First-principles data

Calculations on Y3CoAl3Si2 in P-62m, hexagonal with rVV10 yield an energy of formation of -0.7 eV/atom.
Calculations on Y3Ga2SnGe in Cm, monoclinic with PET-OMAD-S (machine-learned potential) yield an energy of formation of -0.8 eV/atom.
With LDA, we obtain for SrSbAsO6 in P-31m, trigonal an energy of formation of -2.1 eV/atom.
With PBEsol, we obtain for Re8Ge in I4/mmm, tetragonal an energy of formation of 0.1 eV/atom.
Calculations on BaNiCl6 in R-3m, rhombohedral with WC (remark: doubtful: it includes the strain energy of another functional's geometry) yield an energy of formation of -1.2 eV/atom.
With PBE+U, we obtain for Rb3Ni2F9 in P63/mmc, hexagonal an energy of formation of -2.5 eV/atom.
Calculations on Hf2MnPt9 in P4/mmm, tetragonal (in the ferromagnetic phase) with AM05 (remark: doubtful: it includes the strain energy of another functional's geometry) yield an energy of formation of -0.8 eV/atom.
With SevenNet-l3i5 (machine-learned potential), we obtain for CO2 in Fm-3m, cubic an energy of formation of 2.1 eV/atom.
With BEEF-vdW, we obtain for FrInCu2S2 in C2/m, monoclinic an energy of formation of -0.5 eV/atom.
With MS-B86bl, we obtain for Ir6LiAl5 in Cmmm, orthorhombic (remark: doubtful: it includes the strain energy of another functional's geometry) an energy of formation of -0.9 eV/atom.
With PBEsol, we obtain for HfV2N in P4/nmm an energy of formation of -0.9 eV/atom.
With HSE06, we obtain for ScBi3V2O9 in C2/m, monoclinic (remark: doubtful: it includes the strain energy of another functional's geometry) an energy of formation of -1.8 eV/atom.
With r²SCAN, we obtain for Cd2HgZnS4 in Cm, monoclinic an energy of formation of -0.7 eV/atom.
With AM05, we obtain for PbCdSn2Te4 in I4/mmm, tetragonal an energy of formation of -0.3 eV/atom.
Calculations on Pb3SrTa2O9 in P-3m1, trigonal with PBEsol yield an energy of formation of -2.2 eV/atom.
With PBEsol, we obtain for Ag3PTe2S2 in Pc, monoclinic an energy of formation of 0.0 eV/atom.
With LDA, we obtain for NbCo2Sn in Fm-3m, cubic an energy of formation of -0.2 eV/atom.
Calculations on SiS2 in Pa-3, cubic with r²SCAN+D4 yield an energy of formation of -0.3 eV/atom. When SiS2 (Ibam) is measured, the formation enthalpy is -250.6 kJ/mol (298 K).
Calculations on Sr2IrRhZn4 in Amm2, orthorhombic with vdW-DF3-opt2 (remark: doubtful: it includes the strain energy of another functional's geometry) yield an energy of formation of -0.3 eV/atom.
Calculations on Ti2NbHfSi4 in Pmmm, orthorhombic with vdW-DF2 yield an energy of formation of -0.2 eV/atom.
Calculations on Ba2Pd4Sn3Bi in P-4m2, tetragonal with r²SCAN yield an energy of formation of -0.7 eV/atom.
Calculations on CdTiCl6 in R-3, rhombohedral with PET-OMat-S (machine-learned potential) yield an energy of formation of -1.5 eV/atom.
With RPA@r²SCAN, we obtain for CaCu in Pm-3m, cubic an energy of formation of 0.0 eV/atom.
With PBEsol, we obtain for MnPdPt2Ni2 in P2/m, monoclinic an energy of formation of -0.1 eV/atom.